First-principles data

Within r²SCAN, substitutional bromine on the selenium site in MgZn3Se4 (magnesium zinc selenide) in P-43m, #215 (chemically ordered alloy) is found to have a Bader charge of the Br atom in charge state +1 of -0.69 e.
Within r²SCAN+rVV10, substitutional bromine on the selenium site in MgZnSe2 (magnesium zinc selenide) in P-4m2, #115 (chemically ordered alloy) is found to have a Bader charge of the Br atom in charge state +1 of -0.79 e.